Computed values

According to DFT (PBEsol), tetragonal MgCd2HgSe4 (I-42m) has a theoretical maximum gap around the Fermi energy of 0.604 eV and a theoretical energy gap between occupied and unoccupied states of 0.604 eV. At the hybrid DFT (HSE06) level, a neutral missing molybdenum atom (VMo) in orthorhombic CuMoO4 (Cmcm) (36-atom cell) (remark: doubtful: the run may have ended in a false, metastable or unconverged electronic or spin state) shows a theoretical maximum gap around the Fermi energy of 3.036 eV, a theoretical energy gap between occupied and unoccupied states of 3.036 eV, a net magnetic moment of the simulation cell (spin only) of 8 Bohr magnetons and a largest on-site spin moment of 0.989 Bohr magnetons. According to r²SCANh, nitrogen on the oxygen site (NO) (site 2 of 2) in tetragonal TiSn2O6 (P4_2/mnm) (1 in 24) has a theoretical maximum gap around the Fermi energy of 2.760 eV, a theoretical energy gap between occupied and unoccupied states of 2.760 eV, a net magnetic moment of the simulation cell (spin only) of 1 Bohr magnetons and a largest on-site spin moment of 0.771 Bohr magnetons. According to CAM-B3LYP, tin on the silicon site (SnSi) in monoclinic Ge11Si (C2) (1 in 4) has a theoretical maximum gap around the Fermi energy of 2.921 eV and a theoretical energy gap between occupied and unoccupied states of 2.921 eV.